Simulation summary

With rev-vdW-DF2, we obtain for Al(C₂H₅)₃ on Al-terminated γ-TiAl(110) with 17.5 F nm⁻² preadsorbed (cell cross-section 1.37 nm^2) (remark: the surface itself rearranges; the layer has a lower arrangement that the search missed; the search may have missed a lower arrangement of the layer; may include a further rebuilding of the surface) a longest Al-C bond length within the adsorbate of 2.01 Å and a longest C-C bond length within the adsorbate of 1.54 Å.